{"compound": "RuCoCu2", "space_group": "P3m1", "system": "(11-20) surface, 6.4 Å film", "method": "PBEsol", "surface energy σ [J/m2]": 2.45}
{"compound": "wurtzite gallium arsenide", "space_group": "P63mc", "system": "(10-10) surface plane, 14.1 Å film", "method": "PBE", "surface energy σ [J/m2]": 0.48, "experiment": "GaAs (F-43m): surface energy 0.76 J/m² ((110) face, fracture surface energy)"}